Cu2MgSnS4 (I-42m) was studied in DFT (r2SCAN), where its formation enthalpy equals -0.73 eV atom⁻¹.

Within DFT (r2SCAN), the (103) facet of ThCr2Si2-type ScCo2Si2 (spin polarisation off) is found to have a WF of 4.46 eV.

The (110) surface of SrAu2Cd5 (Immm) was studied in DFT (r2SCAN), where its E_surf equals 0.72 J/m^2.

Within r²SCAN+U, triclinic Sr16V12O39 (P1, #1) is found to have a B0 of 148 GPa.